Calculated properties

formula  symmetry  case  functional  remark  result
CoTiRhSe₄ (cobalt titanium rhodium selenide)  Cm, no. 8  (010) surface, d_slab = 5.2 Å  r2SCAN  -  ionization potential (IP) 5.3 eV
AgCuFe₂O₄ (silver copper iron oxide)  P6̄m2, no. 187  cadmium substituting for silver (CdAg), 1 of 4 replaced  PBEsol  doubtful: it relaxed to a cell whose proportions differ from the given one's by over 8%  N(E) within ~0.4 eV of E_F 0.670 states/eV per atom; spin polarization P close to the Fermi level -73.21 %; net spin magnetic moment per cell 9.136 μB; largest atomic spin magnetic moment 1.065 μB
intermetallic VWRu  -  (100) film, thickness ~8 Å, Fe replacing the outermost Ru atoms  PBEsol  -  average distance from each atom to its closest neighbor 2.468 angstrom; vertical height h between the lowest and highest atoms 5.895 angstrom; substituent–host nearest-neighbor distance in the film 2.384 angstrom
V₃NiO₈ (vanadium nickel oxide)  C2, no. 5  neutral hydrogen in an interstitial position (Hᵢ), relative to the pure elements, supercell of 24 atoms  PBEsol  -  formation energy -0.1 eV
CuSbSnS₄  Imma, no. 74  titanium substituting for tin (TiSn), 1 of 4 replaced  MACE-MPA-0 (machine-learned potential)  -  substitution energy E_sub -2.8 eV
Ca2Hf2Ge2O9Cl  P1  far pair  MS0  doubtful: it includes the strain energy of another functional's geometry  pair interaction energy (negative = attractive) -2.365 eV
Au2InSn  Pmmn  -  PET-OMAD-S (machine-learned potential)  without LO-TO splitting  maximum zone-center phonon frequency (no LO-TO splitting) 176 1/cm
LiErS₂ (lithium erbium sulfide)  R3̄m, no. 166  -  PBEsol  doubtful: the run may have ended in a false, metastable or unconverged electronic or spin state  ΔH_f -1.7 eV/atom